At the rev-vdW-DF2 level, atomic N on the Mo(111) surface (the most weakly bound atom of an adsorbed layer of 5.8 N atoms/nm² (3 per cell), with the others left on the surface, most stable site) shows a vibrational frequency of N in the fixed host (lowest of three modes) of 286 cm⁻¹, a vibrational frequency of N in the fixed host (middle of three modes) of 370 cm⁻¹ and a vibrational frequency of N in the fixed host (highest of three modes) of 569 cm⁻¹. According to rev-vdW-DF2, N/PtSi(011) (Si-terminated surface) (axes b < a < c, 1.3 N atoms/nm², most stable site) (remark: metastable, as a structure with a displaced host atom lies lower) has a vibrational frequency of N in the fixed host (lowest of three modes) of 361 cm⁻¹, a vibrational frequency of N in the fixed host (middle of three modes) of 427 cm⁻¹ and a vibrational frequency of N in the fixed host (highest of three modes) of 634 cm⁻¹.